At the DFT-r2SCAN level, ordered CdSe0.2S0.4Te0.4 (Cm) shows a ΔE_f of -0.7 eV atom⁻¹.